formula	symmetry	functional	formation energy [eV per atom]
In2GaAl2BAs6	Cm	PET-OMAD-S (machine-learned potential)	-0.16
CaMg2Cu4	I4/mmm	r2SCAN	-0.05
La3RhPt2In3	P-62m	PBEsol	-0.90
BeZn3TeS3	R3m	SCAN+rVV10	-0.83